Zn2Hg2S3Se in No. 8, Bi_Se defect, 1 in 4 / PET-OMat-S (machine-learned potential) / substitution energy E_sub: 2.32 eV
Y2ZnAl in Amm2, Cd substituting for Zn, 1 in 6 / optPBE-vdW (remark: doubtful: it includes the strain energy of another functional's geometry) / substitution energy E_sub: 0.17 eV
Ti2WSiC4 in No. 156, Mo_W defect, 1 in 4 / r2SCAN+rVV10 / substitution energy E_sub: -0.12 eV
Al3Pt2 in No. 164, vanadium atom occupying an Al lattice site (11-fold site), 1 in 27 / DFT-LDA (remark: doubtful: it includes the strain energy of another functional's geometry) / substitution energy E_sub: 2.08 eV
Sn4Sb3Te in Cmmm, I substituting for Te, 1 in 4 / GGA-PBEsol / substitution energy E_sub: -0.21 eV
Sn3Cu4AgNi8 in No. 47, Cd_Sn defect (site 1 of 2), 1 in 6 / GGA-PBEsol / substitution energy E_sub: 0.93 eV
GaIn6As7 in No. 119, Pb_In defect (site 1 of 3), 1 in 12 / HSE / substitution energy E_sub: 1.48 eV
Zn2CdMgO4 in No. 82, N_O defect, 1 in 16 / SOGGA (remark: doubtful: it includes the strain energy of another functional's geometry) / substitution energy E_sub: 4.73 eV